formula & symmetry & system & theory & remark & result \\
\hline
tetragonal CaPt$_{2}$AlGe & P4/nmm & (100)-oriented surface, 4.1 Å slab & rMS-RPBEl & doubtful: it includes the strain energy of another functional's geometry & surface energy 1.0 J m⁻² \\
ThNF & R-3m & (10-10) surface, 4.6 Å film & PBEsol & - & surface energy 1.6 J m⁻² \\
tetragonal LaOs$_{2}$Ga$_{2}$C & P4/mmm & - & PET-MAD-S 1.6 (machine-learned potential) & - & average volume per atom 16 A^3/atom \\
Tl₂PtCl₄Br₂ & #139 & - & HLE16 & - & m$_{e}$* 1.03 m0 \\
orthorhombic CuSiO$_{3}$ & Pmma & - & MS1 & not the ground state & maximum local spin moment 0.725 Bohr magnetons \\
monoclinic Ni$_{3}$Si$_{4}$ & C2/m & - & LDA & doubtful: it includes the strain energy of another functional's geometry & formation energy -0.5 eV per atom \\
BaAu2Si & I41/amd & (110) surface, 9.4 Å film & WC & doubtful: it includes the strain energy of another functional's geometry & surface energy 0.5 J m⁻² \\
tetragonal Pd$_{5}$HgSe & P4/mmm & neutral interstitial Pd, 28-atom cell, μ$_{i}$ = μ$_{i}$(pure element) & optB88-vdW & doubtful: it includes the strain energy of another functional's geometry & energy of formation 1.5 eV \\
tetragonal MgLa$_{2}$Y & I$\bar{4}$m2 & (100)-oriented surface, 7.4 Å slab & HISS & - & DOS within ~0.2 eV of E$_{F}$ 1.019 states/eV per atom \\
tetragonal Sc$_{4}$ZrRu$_{5}$ & P4/mmm & - & LDA & - & DOS within ~0.2 eV of E$_{F}$ 0.825 states/eV per atom \\
ZrAu2Ga & Fm-3m & - & PBEsol & doubtful & DOS within ~0.2 eV of E$_{F}$ 0.369 states/eV per atom; mean magnitude of the group velocity on the Fermi surface 7.103 10⁵ m/s \\
cubic Ca$_{6}$HfSe$_{2}$S$_{6}$ & Fm$\bar{3}$m & - & r2SCAN & - & average volume per atom 25 A^3/atom \\
enargite-type Cu$_{3}$PS$_{4}$ & - & Bi at the S position (site 2 of 3), 1 out of 16 & HSE06 & - & calculated largest spacing between adjacent energy levels near the Fermi level 0.777 eV; calculated energy of the lowest unoccupied state relative to the highest occupied state 0.000 eV \\
tetragonal Ni$_{3}$Fe & P4/mmm & (110)-oriented surface, 5.2 Å slab & BEEF-vdW & - & DOS within ~0.2 eV of E$_{F}$ 1.283 states/eV per atom; DOS spin polarization near E$_{F}$ -72.03 %; maximum local spin moment 2.975 Bohr magnetons \\
triclinic Cs$_{2}$CaCd$_{2}$Te$_{4}$ & P$\bar{1}$ & - & HSE03+SOC & - & calculated largest spacing between adjacent energy levels near the Fermi level 1.937 eV; calculated energy of the lowest unoccupied state relative to the highest occupied state 1.937 eV \\
orthorhombic Al$_{2}$Ga$_{3}$Sb$_{3}$Se$_{3}$ & Pmm2 & - & PET-OMat-S (machine-learned potential) & - & bulk modulus 31 GPa \\